{"formula": "beta-Ga2O3", "sg": "C2/m", "case": "Fe–Si defect pair (Fe_Ga–Si_Ga), lowest-energy configuration for each charge state", "xc": "HSE06 hybrid DFT", "remark": "the pair may not be bound; the supercell may bias an open shell's anisotropy; not checked against measurements", "lowest principal elastic dipole moment at charge +2 and EF = Ev (positive sign: defect expands the lattice) [eV]": -8.4, "middle principal elastic dipole moment at charge +2, Fermi level at VBM (sign convention: positive expands the crystal) [eV]": -6.9, "largest elastic dipole eigenvalue at charge +2, Fermi energy at the valence-band maximum (positive if the lattice expands) [eV]": -2.0}
{"formula": "GaP (gallium phosphide)", "case": "Pd-on-Ga substitution (Pd_Ga), lowest-energy configuration for each charge state", "xc": "r2SCAN meta-GGA", "remark": "the spin is unsure; not checked against measurements", "lowest principal elastic dipole moment at charge -1 and EF = Ev (positive sign: defect expands the lattice) [eV]": -3.5, "middle principal elastic dipole moment at charge -1, Fermi level at VBM (sign convention: positive expands the crystal) [eV]": -2.8, "largest elastic dipole eigenvalue at charge -1, Fermi energy at the valence-band maximum (positive if the lattice expands) [eV]": 4.3}
{"formula": "GaAs (gallium arsenide)", "case": "Be–O defect pair (Be_Ga–O_As), lowest-energy configuration for each charge state", "xc": "HSE06 hybrid DFT", "lowest principal elastic dipole moment at charge 0 (positive sign: defect expands the lattice) [eV]": -16.0, "median of the three elastic dipole tensor eigenvalues for the defect with charge 0 (positive when the crystal tends to expand) [eV]": -16.0, "highest principal component of the elastic dipole tensor, P_max (charge state 0, positive for expansion of the host) [eV]": -2.5}
{"formula": "o-HfO2", "sg": "Pca21", "case": "N–Sc defect pair (N_O–Sc_Hf), lowest-energy configuration for each charge state", "xc": "r2SCAN meta-GGA", "remark": "not checked against measurements", "lowest principal elastic dipole moment at charge +2 and EF = Ev (positive sign: defect expands the lattice) [eV]": -1.8, "middle principal elastic dipole moment at charge +2, Fermi level at VBM (sign convention: positive expands the crystal) [eV]": 6.2, "largest elastic dipole eigenvalue at charge +2, Fermi energy at the valence-band maximum (positive if the lattice expands) [eV]": 12.0}
{"formula": "AlN (aluminum nitride)", "case": "Ge–Ge defect pair (Ge_Al–Ge_Al), lowest-energy configuration for each charge state", "xc": "DD-r2SCAN", "remark": "not checked against measurements", "lowest principal elastic dipole moment at charge 0 (positive sign: defect expands the lattice) [eV]": 6.1, "median of the three elastic dipole tensor eigenvalues for the defect with charge 0 (positive when the crystal tends to expand) [eV]": 7.5, "highest principal component of the elastic dipole tensor, P_max (charge state 0, positive for expansion of the host) [eV]": 20.3}
{"formula": "alpha-Al2O3", "sg": "R-3c", "case": "Hf on Al's site next to a vacancy of O, in its lowest form at each charge", "xc": "r2SCAN meta-GGA", "remark": "the supercell may bias an open shell's anisotropy; not checked against measurements", "lowest principal elastic dipole moment at charge 0 (positive sign: defect expands the lattice) [eV]": 8.2, "median of the three elastic dipole tensor eigenvalues for the defect with charge 0 (positive when the crystal tends to expand) [eV]": 11.5, "highest principal component of the elastic dipole tensor, P_max (charge state 0, positive for expansion of the host) [eV]": 16.1}
{"formula": "A-La2O3", "case": "Ca–vacancy defect pair (Ca_La–Vac_La), most stable configuration on the diffusion path", "xc": "HSE06 hybrid DFT", "remark": "the pair may not be bound; a rival form or path lies close; not checked against measurements", "lowest principal elastic dipole moment at charge -4 and EF = Ev (positive sign: defect expands the lattice) [eV]": 5.2, "middle principal elastic dipole moment at charge -4, Fermi level at VBM (sign convention: positive expands the crystal) [eV]": 11.5, "largest elastic dipole eigenvalue at charge -4, Fermi energy at the valence-band maximum (positive if the lattice expands) [eV]": 12.3}
{"formula": "GaN (gallium nitride)", "case": "Li–P defect pair (Li_Ga–P_N), lowest-energy configuration for each charge state", "xc": "r2SCAN meta-GGA", "remark": "not checked against measurements", "lowest principal elastic dipole moment at charge -2 and EF = Ev (positive sign: defect expands the lattice) [eV]": 15.3, "middle principal elastic dipole moment at charge -2, Fermi level at VBM (sign convention: positive expands the crystal) [eV]": 15.3, "largest elastic dipole eigenvalue at charge -2, Fermi energy at the valence-band maximum (positive if the lattice expands) [eV]": 18.8}